Calculated properties

Formula; Space group; System; Method; Remark; Result; lab value
InSe; -; (001) film, about 9 Å thick; DFT (r2SCAN); -; density of states within about 0.2 eV of the Fermi level 0.352 states/eV per atom; -
trigonal CaLa₂Te₃; P3̄m1; (101̄0) slab, 15.5 Å thick layer; DFT (r2SCAN); -; density of states within about 0.2 eV of the Fermi level 0.584 states/eV per atom; -
RuIrNi2Al4; R-3m; (11-20) surface, 8.3 Å film; hybrid DFT (HSE06); -; density of states within about 0.2 eV of the Fermi level 0.327 states/eV per atom; -
monoclinic Ga₂Ni₈Sb; C2/m; (001) slab, 10.9 Å thick layer; DFT-PBEsol; -; density of states within about 0.2 eV of the Fermi level 0.909 states/eV per atom; -
BaPtSiSr; -; (112̄0) surface slab, ≈11-Å-thick layer, indices in the ordered crystal's lattice basis; HISS+SOC; -; density of states within about 0.2 eV of the Fermi level 0.568 states/eV per atom; -
In3Sb2; P-3m1; (10-10) surface, 4.2 Å film; DFT-PBEsol; doubtful; density of states within about 0.2 eV of the Fermi level 0.778 states/eV per atom; -
trigonal N₂PU₂; P3̄m1; -; TASK; -; "density of states within about 0.2 eV of the Fermi level 1.113 states/eV per atom; spin polarisation near the Fermi level 99.99 %; largest spin moment on one atom 1.580 μB"; ordered moment = 1.7 μB (for U, 4.2 K)
rhombohedral AgCuNiSn; R3̄m; (101̄0) slab, 5.0 Å thick layer; DFT (LDA); -; density of states within about 0.2 eV of the Fermi level 0.656 states/eV per atom; -
trigonal Al₃CuPd₂; P3̄m1; -; hybrid DFT (HSE06); -; density of states within about 0.2 eV of the Fermi level 0.167 states/eV per atom; -
tetragonal CoRh₄V₄; I4/mmm; (001) slab, 7.3 Å thick layer; optB88-vdW; -; density of states within about 0.2 eV of the Fermi level 1.397 states/eV per atom; -
monoclinic CrTa₅; C2/m; -; DFT (LDA); -; density of states within about 0.2 eV of the Fermi level 1.239 states/eV per atom; -
orthorhombic Ag₂Pd; Pnma; (001) slab, 18.1 Å thick layer; DFT (LDA); -; density of states within about 0.2 eV of the Fermi level 0.349 states/eV per atom; -